Simulation summary

Calculations on C₁₆H₆Cu₂N₁₆ in #14 with r2SCAN+rVV10 shifted to the HSE06 gap yield a direct-transition absorption onset at α = 1 × 10⁴ cm⁻¹ of 3.08 eV, a computed absorption edge offset above Eg of 0.04 eV, a direct-transition absorption onset at α = 10 × 10⁴ cm⁻¹ of 3.09 eV, an optical absorption coefficient for vertical transitions at a wavelength of 589 nm of 0.00 per μm and an ideal solar cell efficiency for a 0.5 μm thick absorber with direct absorption only of 3.4 %. Calculations on Sm₃NiGaS₇ in #173 with r2SCAN shifted to the HSE06 gap (remark: 4f levels left out) yield a direct-transition absorption onset at α = 1 × 10⁴ cm⁻¹ of 3.00 eV, a computed absorption edge offset above Eg of 0.13 eV, a direct-transition absorption onset at α = 10 × 10⁴ cm⁻¹ of 3.10 eV, an optical absorption coefficient for vertical transitions at a wavelength of 589 nm of 0.00 per μm and an ideal solar cell efficiency for a 0.5 μm thick absorber with direct absorption only of 4.3 %. Calculations on Mn₃GeCl₈ in #166 with r2SCAN+U+rVV10 shifted to the HSE06 gap yield a direct-transition absorption onset at α = 1 × 10⁴ cm⁻¹ of 4.63 eV, a computed absorption edge offset above Eg of 0.29 eV, a direct-transition absorption onset at α = 10 × 10⁴ cm⁻¹ of 4.79 eV, an optical absorption coefficient for vertical transitions at a wavelength of 589 nm of 0.00 per μm and an ideal solar cell efficiency for a 0.5 μm thick absorber with direct absorption only of 0.0 %. Calculations on FeGa2Se2S2 in C2 with r2SCAN shifted to the HSE06 gap yield a direct-transition absorption onset at α = 1 × 10⁴ cm⁻¹ of 2.93 eV, a computed absorption edge offset above Eg of 0.22 eV, a direct-transition absorption onset at α = 10 × 10⁴ cm⁻¹ of 4.18 eV, an optical absorption coefficient for vertical transitions at a wavelength of 589 nm of 0.00 per μm and an ideal solar cell efficiency for a 0.5 μm thick absorber with direct absorption only of 4.6 %. Calculations on Zr2ON2 in Cm with r2SCAN shifted to the HSE06 gap yield a direct-transition absorption onset at α = 1 × 10⁴ cm⁻¹ of 2.98 eV, a computed absorption edge offset above Eg of 0.30 eV, a direct-transition absorption onset at α = 10 × 10⁴ cm⁻¹ of 3.60 eV, an optical absorption coefficient for vertical transitions at a wavelength of 589 nm of 0.00 per μm and an ideal solar cell efficiency for a 0.5 μm thick absorber with direct absorption only of 4.3 %. With r2SCAN+U shifted to the HSE06 gap, we obtain for Na2YMoF8 in P2/m a direct-transition absorption onset at α = 1 × 10⁴ cm⁻¹ of 4.67 eV, a computed absorption edge offset above Eg of 0.57 eV, a direct-transition absorption onset at α = 10 × 10⁴ cm⁻¹ of 5.13 eV, an optical absorption coefficient for vertical transitions at a wavelength of 589 nm of 0.00 per μm and an ideal solar cell efficiency for a 0.5 μm thick absorber with direct absorption only of 0.0 %. With r2SCAN shifted to the HSE06 gap, we obtain for AgTcF₅ in #15 a direct-transition absorption onset at α = 1 × 10⁴ cm⁻¹ of 3.40 eV, a computed absorption edge offset above Eg of 0.22 eV, a direct-transition absorption onset at α = 10 × 10⁴ cm⁻¹ of 4.02 eV, an optical absorption coefficient for vertical transitions at a wavelength of 589 nm of 0.00 per μm and an ideal solar cell efficiency for a 0.5 μm thick absorber with direct absorption only of 1.9 %. With r2SCAN shifted to the HSE06 gap, we obtain for Ra₂InO₃F in #129 a direct-transition absorption onset at α = 1 × 10⁴ cm⁻¹ of 3.91 eV, a computed absorption edge offset above Eg of 0.72 eV, a direct-transition absorption onset at α = 10 × 10⁴ cm⁻¹ of 4.52 eV, an optical absorption coefficient for vertical transitions at a wavelength of 589 nm of 0.00 per μm and an ideal solar cell efficiency for a 0.5 μm thick absorber with direct absorption only of 0.1 %. With r2SCAN+rVV10 shifted to the HSE06 gap, we obtain for Na₃Sr₂PaS₆ in #12 a direct-transition absorption onset at α = 1 × 10⁴ cm⁻¹ of 3.50 eV, a computed absorption edge offset above Eg of 0.14 eV, a direct-transition absorption onset at α = 10 × 10⁴ cm⁻¹ of 3.74 eV, an optical absorption coefficient for vertical transitions at a wavelength of 589 nm of 0.00 per μm and an ideal solar cell efficiency for a 0.5 μm thick absorber with direct absorption only of 1.2 %. With r2SCAN shifted to the HSE06 gap, we obtain for Tl₂Cr₃O₁₂ in #60 a direct-transition absorption onset at α = 1 × 10⁴ cm⁻¹ of 3.24 eV, a computed absorption edge offset above Eg of 0.11 eV, a direct-transition absorption onset at α = 10 × 10⁴ cm⁻¹ of 3.75 eV, an optical absorption coefficient for vertical transitions at a wavelength of 589 nm of 0.00 per μm and an ideal solar cell efficiency for a 0.5 μm thick absorber with direct absorption only of 2.5 %. With r2SCAN+rVV10 shifted to the HSE06 gap, we obtain for C₉H₆IN in #14 a direct-transition absorption onset at α = 1 × 10⁴ cm⁻¹ of 3.30 eV, a computed absorption edge offset above Eg of 0.11 eV, a direct-transition absorption onset at α = 10 × 10⁴ cm⁻¹ of 3.52 eV, an optical absorption coefficient for vertical transitions at a wavelength of 589 nm of 0.00 per μm and an ideal solar cell efficiency for a 0.5 μm thick absorber with direct absorption only of 2.2 %. Calculations on Na4Y3MoO8 in R-3m with r2SCAN+U shifted to the HSE06 gap yield a direct-transition absorption onset at α = 1 × 10⁴ cm⁻¹ of 3.70 eV, a computed absorption edge offset above Eg of 0.41 eV, a direct-transition absorption onset at α = 10 × 10⁴ cm⁻¹ of 5.26 eV, an optical absorption coefficient for vertical transitions at a wavelength of 589 nm of 0.00 per μm and an ideal solar cell efficiency for a 0.5 μm thick absorber with direct absorption only of 0.6 %. With r2SCAN shifted to the HSE06 gap, we obtain for KTlSO₄ in #11 a direct-transition absorption onset at α = 1 × 10⁴ cm⁻¹ of 5.93 eV, a computed absorption edge offset above Eg of 0.05 eV, a direct-transition absorption onset at α = 10 × 10⁴ cm⁻¹ of 6.16 eV, an optical absorption coefficient for vertical transitions at a wavelength of 589 nm of 0.00 per μm and an ideal solar cell efficiency for a 0.5 μm thick absorber with direct absorption only of 0.0 %. With r2SCAN shifted to the HSE06 gap, we obtain for apatite-type Ba₅V₃O₁₂F a direct-transition absorption onset at α = 1 × 10⁴ cm⁻¹ of 5.71 eV, a computed absorption edge offset above Eg of 0.02 eV, a direct-transition absorption onset at α = 10 × 10⁴ cm⁻¹ of 5.79 eV, an optical absorption coefficient for vertical transitions at a wavelength of 589 nm of 0.00 per μm and an ideal solar cell efficiency for a 0.5 μm thick absorber with direct absorption only of 0.0 %. With r2SCAN shifted to the HSE06 gap with spin–orbit coupling, we obtain for Tl₂Sr₃Br₈ in #12 a direct-transition absorption onset at α = 1 × 10⁴ cm⁻¹ of 4.63 eV, a computed absorption edge offset above Eg of 0.15 eV, a direct-transition absorption onset at α = 10 × 10⁴ cm⁻¹ of 4.80 eV, an optical absorption coefficient for vertical transitions at a wavelength of 589 nm of 0.00 per μm and an ideal solar cell efficiency for a 0.5 μm thick absorber with direct absorption only of 0.0 %. With r2SCAN shifted to the HSE06 gap, we obtain for Ca2CuO2Cl2 in I4/mmm a direct-transition absorption onset at α = 1 × 10⁴ cm⁻¹ of 3.74 eV, a computed absorption edge offset above Eg of 0.69 eV, a direct-transition absorption onset at α = 10 × 10⁴ cm⁻¹ of 3.82 eV, an optical absorption coefficient for vertical transitions at a wavelength of 589 nm of 0.00 per μm and an ideal solar cell efficiency for a 0.5 μm thick absorber with direct absorption only of 0.3 %. With r2SCAN shifted to the HSE06 gap, we obtain for Lu₂(SO₄)₃ in #167 a direct-transition absorption onset at α = 1 × 10⁴ cm⁻¹ of 8.27 eV, a computed absorption edge offset above Eg of 0.47 eV, a direct-transition absorption onset at α = 10 × 10⁴ cm⁻¹ of 8.34 eV, an optical absorption coefficient for vertical transitions at a wavelength of 589 nm of 0.00 per μm and an ideal solar cell efficiency for a 0.5 μm thick absorber with direct absorption only of 0.0 %. Calculations on C₇H₁₄Cl₂O₃ in #31 with r2SCAN+rVV10 shifted to the HSE06 gap yield a direct-transition absorption onset at α = 1 × 10⁴ cm⁻¹ of 7.20 eV, a computed absorption edge offset above Eg of 0.77 eV, a direct-transition absorption onset at α = 10 × 10⁴ cm⁻¹ of 7.70 eV, an optical absorption coefficient for vertical transitions at a wavelength of 589 nm of 0.00 per μm and an ideal solar cell efficiency for a 0.5 μm thick absorber with direct absorption only of 0.0 %. Calculations on CsTaSBr₄ in #5 with r2SCAN+rVV10 shifted to the HSE06 gap yield a direct-transition absorption onset at α = 1 × 10⁴ cm⁻¹ of 3.32 eV, a computed absorption edge offset above Eg of 0.25 eV, a direct-transition absorption onset at α = 10 × 10⁴ cm⁻¹ of 3.85 eV, an optical absorption coefficient for vertical transitions at a wavelength of 589 nm of 0.00 per μm and an ideal solar cell efficiency for a 0.5 μm thick absorber with direct absorption only of 2.0 %. With r2SCAN+rVV10 shifted to the HSE06 gap, we obtain for KSeH in #11 a direct-transition absorption onset at α = 1 × 10⁴ cm⁻¹ of 3.83 eV, a computed absorption edge offset above Eg of 0.03 eV, a direct-transition absorption onset at α = 10 × 10⁴ cm⁻¹ of 4.79 eV, an optical absorption coefficient for vertical transitions at a wavelength of 589 nm of 0.00 per μm and an ideal solar cell efficiency for a 0.5 μm thick absorber with direct absorption only of 0.2 %. With r2SCAN+rVV10 shifted to the HSE06 gap, we obtain for TlNdMgCl₆ in #163 (remark: 4f levels left out) a direct-transition absorption onset at α = 1 × 10⁴ cm⁻¹ of 5.37 eV, a computed absorption edge offset above Eg of 0.33 eV, a direct-transition absorption onset at α = 10 × 10⁴ cm⁻¹ of 5.54 eV, an optical absorption coefficient for vertical transitions at a wavelength of 589 nm of 0.00 per μm and an ideal solar cell efficiency for a 0.5 μm thick absorber with direct absorption only of 0.0 %. With r2SCAN shifted to the HSE06 gap, we obtain for KCaLaH₆ in #174 a direct-transition absorption onset at α = 1 × 10⁴ cm⁻¹ of 4.35 eV, a computed absorption edge offset above Eg of 0.26 eV, a direct-transition absorption onset at α = 10 × 10⁴ cm⁻¹ of 4.38 eV, an optical absorption coefficient for vertical transitions at a wavelength of 589 nm of 0.00 per μm and an ideal solar cell efficiency for a 0.5 μm thick absorber with direct absorption only of 0.0 %. With r2SCAN+U+rVV10 shifted to the HSE06 gap, we obtain for CdMn₂I₆ in #12 a direct-transition absorption onset at α = 1 × 10⁴ cm⁻¹ of 3.40 eV, a computed absorption edge offset above Eg of 0.13 eV, a direct-transition absorption onset at α = 10 × 10⁴ cm⁻¹ of 3.80 eV, an optical absorption coefficient for vertical transitions at a wavelength of 589 nm of 0.00 per μm and an ideal solar cell efficiency for a 0.5 μm thick absorber with direct absorption only of 1.7 %. With r2SCAN shifted to the HSE06 gap with spin–orbit coupling, we obtain for KPbLaBr₆ in #163 a direct-transition absorption onset at α = 1 × 10⁴ cm⁻¹ of 4.85 eV, a computed absorption edge offset above Eg of 0.07 eV, a direct-transition absorption onset at α = 10 × 10⁴ cm⁻¹ of 4.85 eV, an optical absorption coefficient for vertical transitions at a wavelength of 589 nm of 0.00 per μm and an ideal solar cell efficiency for a 0.5 μm thick absorber with direct absorption only of 0.0 %. With r2SCAN+U shifted to the HSE06 gap, we obtain for Mn₂CrF₆ in #136 a direct-transition absorption onset at α = 1 × 10⁴ cm⁻¹ of 5.22 eV, a computed absorption edge offset above Eg of 1.98 eV, a direct-transition absorption onset at α = 10 × 10⁴ cm⁻¹ of 5.36 eV, an optical absorption coefficient for vertical transitions at a wavelength of 589 nm of 0.00 per μm and an ideal solar cell efficiency for a 0.5 μm thick absorber with direct absorption only of 0.2 %. Calculations on CsLi₄NbO₅ in #2 with r2SCAN shifted to the HSE06 gap yield a direct-transition absorption onset at α = 1 × 10⁴ cm⁻¹ of 5.59 eV, a computed absorption edge offset above Eg of 0.33 eV, a direct-transition absorption onset at α = 10 × 10⁴ cm⁻¹ of 5.86 eV, an optical absorption coefficient for vertical transitions at a wavelength of 589 nm of 0.00 per μm and an ideal solar cell efficiency for a 0.5 μm thick absorber with direct absorption only of 0.0 %. With r2SCAN shifted to the HSE06 gap, we obtain for BaSr₂In₆O₁₂ in #174 a direct-transition absorption onset at α = 1 × 10⁴ cm⁻¹ of 3.80 eV, a computed absorption edge offset above Eg of 0.34 eV, a direct-transition absorption onset at α = 10 × 10⁴ cm⁻¹ of 4.49 eV, an optical absorption coefficient for vertical transitions at a wavelength of 589 nm of 0.00 per μm and an ideal solar cell efficiency for a 0.5 μm thick absorber with direct absorption only of 0.5 %. With r2SCAN shifted to the HSE06 gap, we obtain for CaLa₂GeO₆ in #148 a direct-transition absorption onset at α = 1 × 10⁴ cm⁻¹ of 6.53 eV, a computed absorption edge offset above Eg of 0.26 eV, a direct-transition absorption onset at α = 10 × 10⁴ cm⁻¹ of 6.74 eV, an optical absorption coefficient for vertical transitions at a wavelength of 589 nm of 0.00 per μm and an ideal solar cell efficiency for a 0.5 μm thick absorber with direct absorption only of 0.0 %. With r2SCAN+rVV10 shifted to the HSE06 gap, we obtain for RbHgBrCl₂ in #63 a direct-transition absorption onset at α = 1 × 10⁴ cm⁻¹ of 3.65 eV, a computed absorption edge offset above Eg of 0.79 eV, a direct-transition absorption onset at α = 10 × 10⁴ cm⁻¹ of 3.82 eV, an optical absorption coefficient for vertical transitions at a wavelength of 589 nm of 0.00 per μm and an ideal solar cell efficiency for a 0.5 μm thick absorber with direct absorption only of 0.6 %. With r2SCAN+rVV10 shifted to the HSE06 gap, we obtain for RbCdSbBr6 in P312 a direct-transition absorption onset at α = 1 × 10⁴ cm⁻¹ of 3.69 eV, a computed absorption edge offset above Eg of 0.00 eV, a direct-transition absorption onset at α = 10 × 10⁴ cm⁻¹ of 3.85 eV, an optical absorption coefficient for vertical transitions at a wavelength of 589 nm of 0.00 per μm and an ideal solar cell efficiency for a 0.5 μm thick absorber with direct absorption only of 0.6 %. With r2SCAN shifted to the HSE06 gap with spin–orbit coupling, we obtain for AgAlI4 in I-4 a direct-transition absorption onset at α = 1 × 10⁴ cm⁻¹ of 3.86 eV, a computed absorption edge offset above Eg of 0.03 eV, a direct-transition absorption onset at α = 10 × 10⁴ cm⁻¹ of 4.41 eV, an optical absorption coefficient for vertical transitions at a wavelength of 589 nm of 0.00 per μm and an ideal solar cell efficiency for a 0.5 μm thick absorber with direct absorption only of 0.1 %. Calculations on Li₄PuO₄ in #12 with r2SCAN shifted to the HSE06 gap yield a direct-transition absorption onset at α = 1 × 10⁴ cm⁻¹ of 3.93 eV, a computed absorption edge offset above Eg of 0.40 eV, a direct-transition absorption onset at α = 10 × 10⁴ cm⁻¹ of 5.45 eV, an optical absorption coefficient for vertical transitions at a wavelength of 589 nm of 0.00 per μm and an ideal solar cell efficiency for a 0.5 μm thick absorber with direct absorption only of 0.3 %.